Simulation summary

Task: estimate the r2SCAN result for a Si-on-C substitution (site 1 of 2) in V3W4C2N5 (P3m1) (16.7% Si doping).
Answer: cell parameter a 2.859 Å, unit-cell parameter c 19.45 Å, ⟨d_NN⟩ (dopant site, 6-fold coordination) 2.305 Å and per-atom volume change ΔV/V_0 2.273 %